DFT results

Experimentally, PbSeO3 (P21/m) has a formation enthalpy of -127.3 kcal/mol (298 K). We ran DFT-PBE on lead selenite (PbSeO3) in Pnma and found that its formation enthalpy is -1.02 eV per atom.
We ran r2SCAN+rVV10 on La2YI3 in P6_322 and found that its formation enthalpy is -1.16 eV per atom.
When Pd7Ga2 in C2/m is calculated with DFT-PBE, the formation enthalpy is -0.41 eV per atom.
We ran DFT-r2SCAN on strontium borophosphate (SrBPO5) in P3_121 and found that its formation enthalpy is -2.91 eV per atom.
Measurements on NbN (phase not stated) find a formation enthalpy of -236.4 kJ/mol (298.15 K). We ran DFT-r2SCAN on NbN in P-6m2 and found that its formation enthalpy is -1.27 eV per atom.
We ran r2SCAN+rVV10 on Cs2LiWCl6 in Fm-3m and found that its formation enthalpy is -1.82 eV per atom.
When Ti2Ta3SiC4 in P6_3/mmc is calculated with DFT-PBE, the formation enthalpy is -0.71 eV per atom.
We ran r2SCAN+D4 on chalcopyrite AgAlSe2 in I-42d and found that its formation enthalpy is -0.72 eV per atom.
We ran r2SCAN+U on CrUO6 in P4_2/m and found that its formation enthalpy is -2.44 eV per atom.
We ran DFT-r2SCAN on MnCrS2 in P2 and found that its formation enthalpy is -0.95 eV per atom.
When Zr5Sn3H in P63/mcm is calculated with DFT-r2SCAN, the formation enthalpy is -0.60 eV per atom.
When TbPd5In4 in R-3m is calculated with DFT-PBE, the formation enthalpy is -0.62 eV per atom.
When KZnN in P6_3/mmc is calculated with r2SCAN+rVV10, the formation enthalpy is -0.07 eV per atom.
When K2MgSbI in Pmmn is calculated with optB86b-vdW, the formation enthalpy is -0.94 eV per atom.
When RhBi3 in Pnma is calculated with r2SCAN+rVV10, the formation enthalpy is -0.13 eV per atom.
When PbHfF7 in P1 is calculated with DFT-r2SCAN, the formation enthalpy is -3.24 eV per atom.
When Nb2CuC MAX phase is calculated with r2SCAN+rVV10, the formation enthalpy is -0.25 eV per atom.
We ran r2SCAN+rVV10 on YCl2F in P6_3/mmc and found that its formation enthalpy is -3.29 eV per atom.
When Ca4U2O9 in P-3c1 is calculated with DFT-r2SCAN, the formation enthalpy is -3.45 eV per atom.
When LuBiWO6 in C2/m is calculated with DFT-HSE06, the formation enthalpy is -2.32 eV per atom.
We ran DFT-PBE on MgOH3F3 in R3c and found that its formation enthalpy is -2.08 eV per atom.
We ran DFT-r2SCAN on TiRhAs in F-43m and found that its formation enthalpy is -1.01 eV per atom.
When K3NbSe4 in I-43m is calculated with r2SCAN+rVV10, the formation enthalpy is -1.29 eV per atom.
We ran DFT-r2SCAN on Zr3Ta5V16 in P-43m and found that its formation enthalpy is -0.02 eV per atom.
We ran DFT-r2SCAN on CsFePdF6 in Imma and found that its formation enthalpy is -2.37 eV per atom.
When V7Cr2B2C7 in Cmmm is calculated with DFT-PBE, the formation enthalpy is -0.49 eV per atom.
When CsRbPd2F6 in P4/mmm is calculated with r2SCAN+rVV10, the formation enthalpy is -2.18 eV per atom.
We ran DFT-PBE on UCoAs2 in P4/nmm and found that its formation enthalpy is -0.58 eV per atom.
We ran DFT-r2SCAN on Li2TlBr2Cl in P-4m2 and found that its formation enthalpy is -1.58 eV per atom.
When Na7Sb6S13 in C2/m is calculated with r2SCAN+rVV10, the formation enthalpy is -0.78 eV per atom.
When Cs3CuZrS4 in P21 is calculated with DFT-r2SCAN, the formation enthalpy is -1.44 eV per atom.
We ran r2SCAN+U on SrLaFe2O6 in R-3 and found that its formation enthalpy is -2.55 eV per atom.